CoPt in R-3m, (11-20) surface, 5.3 Å film by DFT-LDA → work function φ 5.26 eV
Pt2 S1 Se3 in Pm by DFT-LDA (remark: doubtful: the average over energy may be far from the value at the Fermi level itself, and can even change the other way) → near-Fermi-level density of states (DOS, window half-width ≈ 0.4 eV) 0.224 states/eV per atom
Al2 As1 Ga1 P2 in Imm2, (010) surface, film thickness 5.9 Å by RPBE+D3 (remark: doubtful: it includes the strain energy of another functional's geometry) → surface energy 1.03 J/m²
CuAl4 in I4/m, (001) surface, 3.9 Å film by GGA-PBEsol → avg. NN distance rNN 2.572 Å, slab thickness between the outermost nuclei 2.122 Å, shortest interatomic contact 2.572 Å